Simulation summary

We ran r2SCAN meta-GGA on hexagonal Zn3Mg2Ca (P6_3/mmc, No. 194) and found that its unscreened plasma energy of free electrons is 5.27 eV, its least unscreened plasma energy over polarisations is 5.05 eV, its lowest plasmon is 11.32 eV, its plasmonic quality −ε1/ε2 at 633 nm is 1.1, its sunlight absorbed by an opaque piece is 23 % and its daylight through a 10 nm film is 19 %.
We ran r2SCAN meta-GGA on orthorhombic Pd4Sc (Imma, No. 74) and found that its mean Bader charge (Sc) is 1.68 e and its mean Bader charge (Pd) is -0.42 e.
We ran r2SCAN meta-GGA on CaYMgZn (P4mm) and found that its reflectance (450 nm) is 50 %, its reflectance (550 nm) is 51 %, its reflectance (633 nm) is 54 % and its reflectance (650 nm) is 55 %.
We ran r2SCAN meta-GGA on tetragonal InPd2Sr5 (I4/mcm, No. 140) and found that its mean interband ε2 from 800 to 2500 nm is 29.
When tetragonal MnMg3Te4 (P-4m2, No. 115) is calculated with r2SCAN+rVV10, the elastic constant (C11) is 60.1 GPa, the elastic constant (C12) is 23.9 GPa, the elastic constant (C13) is 34.4 GPa, the elastic constant (C33) is 49.9 GPa, the elastic constant (C44) is 18.1 GPa and the elastic constant (C66) is 7.7 GPa.
When orthorhombic Al5Mg (Amm2, No. 38) is calculated with r2SCAN meta-GGA, the states at the Fermi level is 0.37 per eV per atom.
We ran r2SCAN meta-GGA on monoclinic Y6C3OS2 (C2/m, No. 12) and found that its permittivity at 633 nm (ε1) is 7.6 and its permittivity at 633 nm (ε2) is 7.2.
We ran r2SCAN meta-GGA on tetragonal ZnIr4 (I4/m, No. 87) and found that its permittivity at 633 nm (ε1) is -6.8 and its permittivity at 633 nm (ε2) is 52.